Calculated properties

crystal & symmetry & case & method & remark & result \\
\hline
4H-SiC & P63mc & vacancy of Si next to interstitial F, on the hexagonal site of Si, net spin 1 μB at charge 0 and 2 μB at charge -1 & DD-r2SCAN & the spin is unsure; may be a broken-symmetry spin state; such barriers missed their lab check, and real ones can be far lower & Marcus barrier for valence-band hole capture by the -1 charge state 2.08 eV \\
germanium (100) surface in the 2×1 reconstruction with one bromine atom at each end of every dimer & - & etch step (*Ge)2(*GeBr)GeBr + F2(g) → (*Ge)2GeBrF + *GeBrF (F2 breaking the Ge-Ge dimer bond), 1.28 nm² cell & r2SCAN+rVV10 & not checked against measurements & adsorption energy of the pre-reaction complex (negative if exothermic) -0.19 eV; ΔE (separated reactants → product) -5.60 eV; ΔE$_{r}$ for the best of the sites examined (separated reactants to product) -6.35 eV \\
H_i near the Si$_{3}$N$_{4}$/GaN interface, both polar faces of GaN & - & 4.9 Å into the GaN from interface 2, the N face, (000-1), of GaN against Si3N4, bonded to 1 N at charge +1, bonded to 3 Ga at charge -1, Fermi level at the VBM of GaN, against H2 molecules & HISS & one site in one model; not checked against measurements & defect formation energy in charge state +1 -1.92 eV; defect formation energy in charge state 0 3.13 eV; defect formation energy in charge state -1 5.54 eV \\
α-quartz SiO2(10-10) with 7.6 vicinal silanols per nm², after replacing 5.3 OH per nm² by F & - & removal of one surface atom as SiF4(g), 1.31 nm² cell & HSE06//r2SCAN+rVV10 & not checked against measurements; an upper bound & energy required for removal at the least strongly held site found, any ligands being taken from the surface 4.72 eV \\
rhombohedral perovskite LaAlO$_{3}$ & - & substitutional hafnium impurity at the aluminum site next to an interstitial hydrogen atom, in its lowest form at each charge & HSE06 & rough, as the host's stress is far from linear; the supercell may bias an open shell's anisotropy; it may have changed its form; not checked against measurements & ΔE$_{form}$ (-2% biaxial strain, (001) plane, q = +1, E$_{F}$ at VBM) 918 meV; E$_{form}$(ε = +1%) − E$_{form}$(ε = 0), uniaxial σ ∥ [100], q = +1, E$_{F}$ = E$_{V}$, lowest-energy orientation -112 meV \\
clean Co(0001) single-crystal surface & - & ordered monolayer of the thiol C12H26S (R-SH → RS* + ½ H2, R = dodecyl), 5.44 molecules per nm², 2 per cell & rev-vdW-DF2 & this kind of calculation missed its lab check & monolayer thickness (top atom of the uncoated surface to top atom of the molecules, excluding H) 16.1 angstrom \\
the reaction CHN(CH)CHCHN* → CHN(C)CHCHN* + H* on Co/Si-terminated CoSi2(110) & - & - & optB88-vdW//rev-vdW-DF2 & not checked against measurements; the surface itself rearranges & ΔE of reaction with adsorbates at infinite separation 0.22 eV \\
thermal ALD of Mo on Mo(110) from Mo(CO)6, then CH3CH2OH & - & doses: 10 Pa for 2 s then 100 Pa for 10 s, with 5 s purges & a mean-field microkinetic model on rev-vdW-DF2 (worse than guessing on published processes) & this model missed its lab check; the model has no sink for the precursor's carbon, so any that stays limits growth; saturation is unsure, as dense layers rebuild the surface; unlimited, CVD-like growth from an endless supply of gas, with solid C favoured; not yet steady & net Mo growth per cycle at 400 °C 110 atoms/nm² \\
rhodium silicide RhSi & Pnma & suspended 0.79 nm diameter [100]-oriented nanowire, 20 atoms per repeat, as Rh10Si10, 300 K, current along the wire & PBEsol on rescaled r2SCAN geometries & not checked against measurements; partly reconstructed from the ideal cut & ballistic conductance at E − E$_{F}$ = -0.2 eV 1.75 G₀; ballistic conductance at E − E$_{F}$ = -0.1 eV 2.12 G₀; ballistic conductance at E − E$_{F}$ = +0.1 eV 1.56 G₀; ballistic conductance at E − E$_{F}$ = +0.2 eV 2.10 G₀ \\
amorphous indium gallium zinc oxide (In:Ga:Zn = 3:1:1 in atomic ratio) with interstitial fluorine & - & at a site where it rests at charge -1 as a fluoride ion, with F bonded to In at 2.24 Å, In at 2.35 Å, In at 2.47 Å, Fermi level at the conduction band minimum, against ½F2 & HISS & a learned potential made the glass; not checked against measurements; one site in one model & formation energy in charge state -1 -3.71 eV \\
hydroxylated m-HfO$_{2}$($\bar{1}$11) with 2.3 terminal and 2.3 bridging OH groups per nm² & - & band of the skeletal bend at CH bonded to two C and Hf (mixed with the bend of CH bonded to two C and Hf; skeletal bend at Hf bonded to 10 C, Cl and O; the higher in wavenumber of 2 such; 4 modes per cell) at the reacting site after the step O-H* + HfCp2Cl2 → O-Hf(C5H5)2Cl* + HCl, 1.3 nm² cell & r2SCAN+rVV10 & not checked against measurements; the product may have lower forms & I$_{IR}$ per cell (E ⊥ surface) 0.2 km/mol \\
ZrSiO$_{4}$ & I4$_{1}$/amd & substitutional lead impurity at the zirconium site, with the pure elements as reservoirs & r2SCAN with HSE06 band edges & not checked against measurements & formation energy with the Fermi level at midgap 9.27 eV; ground-state defect charge for E$_{F}$ − E$_{V}$ = E$_{g}$/2 0.00 e \\
rutile (TiO$_{2}$) & - & substitutional yttrium impurity at the titanium site, charge 0, spin 1/2, about C1 symmetry, nucleus: O with 3 Ti at 1.94 to 2.00 Å, 2.76 Å from the atom with the most spin & PBEsol on HSE06 geometries & - & ¹⁷O isotropic hyperfine coupling constant -2.89 MHz; axial component of the ¹⁷O hyperfine tensor, (A∥ − A$_{iso}$)/2 -4.79 MHz; Voronoi spin population of the atom 0.029 electrons \\
Si$_{3}$Ge:Ga (P-4m2, [Ga] = 1.9×10²⁰ cm⁻³, 1.56% of Ge sites) & - & ordered alloy, periodic array of neutral dopants, at the undoped r2SCAN lattice, no spin-orbit coupling & r²SCAN & not checked against measurements & doping-induced valence band edge shift (aligned at the host cores) 0.044 eV; remaining spectral weight at the top of the valence band 94 %; VBM weight on Ga 2.1 %; ΔE$_{CBM}$ (doped minus undoped, host cores aligned) 0.018 eV; band-unfolding weight of the CBM state 99 %; Ga-projected weight of the conduction-band edge 0.4 % \\
amorphous In-Ga-Zn oxide (In:Ga:Zn = 1:1:2) & - & Ga atom (neighbours O at 1.82, 1.83 and 1.84 Å; nearest metal Zn at 2.82 Å; 1.81 Å from the defect) with the most spin in its sphere at an O vacancy with one H 3.4 Å away (charge 0; as H on metal; the missing O was bonded to 1 Ga and 3 Zn; the metals nearest to the vacant site are Zn at 1.8 Å, Ga at 1.8 Å, Zn at 2.9 Å, Zn at 3.4 Å and Zn at 3.4 Å) & HSE06 on r2SCAN geometries & not checked against measurements; a learned potential made the glass; this method's Ga and In couplings were 30 to 70% too small in two measured radicals; the isotropic part lacks core polarization; this form is never the stable one in HSE06 & A$_{iso}$(⁶⁹Ga) 981 MHz; ⁶⁹Ga principal hyperfine coupling (smallest in magnitude) 919 MHz; ⁶⁹Ga hyperfine principal value (intermediate in magnitude) 922 MHz; largest-magnitude principal value of the ⁶⁹Ga hyperfine tensor 1103 MHz \\
HfZrO4 & Pc & W on Hf's site next to Y on Zr's site, polar orthorhombic phase, Hf and Zr in alternate (001) planes, charge +1, atom: Y with 8 O at 2.21 to 3.00 Å, part of the defect & r2SCAN ΔSCF & such values missed their lab check, which had only other elements & ΔE$_{B}$(Y 3d) relative to Y_Hf (q = -1) 0.49 eV; initial-state component of the Y 3d XPS chemical shift, referenced to yttrium substituting for hafnium in the -1 charge state 0.49 eV; Y 3d XPS shift due to final-state effects (referenced to yttrium substituting for hafnium in the -1 charge state) 0.00 eV \\
amorphous mixed oxide of indium, gallium and zinc in the atomic proportions 2:1:1 & - & In atom (bonded to 5 O; 2.60 Å from the defect) at interstitial H (charge -1; as H on metal; nearest metals Ga at 1.6 Å, In at 2.6 Å, Ga at 2.7 Å, Zn at 2.7 Å and Ga at 2.8 Å) & r²SCAN & such values missed their lab check, which had only other elements; a learned potential made the glass; usually not the lowest form at this charge & ¹¹⁵In nuclear quadrupole coupling constant (C_Q) -268 MHz; EFG asymmetry parameter η 0.38 \\
reaction Ti(CH2)(CH3)Cp2* → Ti(CH3)Cp2* + CH2* on Si/Ti-terminated Ti5Si3(0001) & - & - & rev-vdW-DF2 & this method missed its lab check; a bond is so stretched that an adsorbate may be little more than its pieces; the program warned about an electronic state; an adsorbate's ring lies on the surface, and has nearly left its metal; the barrier may be far too high, as the path may not begin at the reactant's lowest pose & activation energy from the adsorbed reactant 1.02 eV \\
zinc-blende ZnSe & F$\bar{4}$3m & substitutional indium impurity at the zinc site, charge +1, atom: Se with 3 Zn at 2.49 Å and 1 In at 2.59 Å, 2.6 Å from the defect & HSE06 ΔSCF on r2SCAN geometries & such values missed their lab check, which had only other elements & Se 3d XPS chemical shift relative to the defect-free host 0.64 eV \\
rock-salt CaO with 4 Sr for Ca in 16 formula units & - & one quasi-random cell, stress-free, space group Fmm2, pseudocubic axes a ≤ b ≤ c, single domain at 0 K and fixed strain & r2SCAN+rVV10 with PBEsol's Born charges and ε∞ & this method missed its lab check & average static dielectric constant 16.4; static dielectric constant ε$_{0}$ in the a direction 16.3; total (electronic + ionic) dielectric constant along b 16.3; ε$_{c}$(0) 16.6 \\
a single Au adatom on W(110) under 1.5% of biaxial compression & - & - & transition-state theory on RPBE with r2SCAN+rVV10's prefactor & not checked against measurements & adatom hop rate per path along the easy diffusion direction at 25 °C 5.4e+08 s⁻¹; adatom hop rate per path along the easy diffusion direction at 100 °C 2.4e+09 s⁻¹; adatom hop rate per path along the easy diffusion direction at 250 °C 1.3e+10 s⁻¹; adatom hop rate per path along the easy diffusion direction at 400 °C 3.2e+10 s⁻¹ \\
gaseous S(OH)(OiPr) & - & name: hydroxo(isopropoxo)sulfur & binary-encounter-Bethe (BEB) theory on Hartree-Fock orbitals with an ωB97M-V threshold & this method missed its lab check & peak electron-impact TICS 14.0 Å² \\
amorphous In-Ga-Zn oxide (In:Ga:Zn = 1:2:1) & - & O atom (bonded to 1 In and 2 Ga; 3.00 Å from the defect) at an O vacancy (charge 0; the missing O was bonded to 1 In and 2 Ga; nearest metals Ga at 1.5 Å, Ga at 1.6 Å, In at 2.3 Å, Zn at 2.9 Å and Zn at 2.9 Å) & LAK on r2SCAN geometries & such values missed their lab check; a learned potential made the glass & C_Q (e²qQ/h) of ¹⁷O 5.22 MHz \\
post-reaction complex of the abstraction ReCl$_{5}$ + SiCl$_{3}$ → ReCl$_{4}$ + SiCl$_{4}$ in the gas phase & - & quartet & ωB97M-V//ωB97X-D3(BJ) (ωB97X-V for some structures) & not checked against measurements; strong spin-orbit coupling is left out & ΔH(298 K) relative to separated reactants -250.0 kJ/mol \\